First-principles data

HSE06 hybrid DFT predicts that platinum substituting for silicon (Pt_{Si}) in 4H-carborundum (4H polytype, charge -2, spin 1, on the hexagonal site of Si, about C3v symmetry, nucleus: Si with 4 C at 1.80 to 1.90 Å, 3.1 Å from the atom with the most spin, mean of 3 alike) (remark: the ground state is unsure; the isotropic part lacks core polarization) has an A_iso(²⁹Si) of -11.5 MHz and a ²⁹Si anisotropic HFCC A_aniso (A∥ = A_iso + 2A_aniso) of -0.66 MHz.